CrFe3V4 in C2, no. 5 by r²SCAN => average distance from Cr to its 8 nearest neighbors 2.474 Å, average distance from Fe to its 8 nearest neighbors 2.487 Å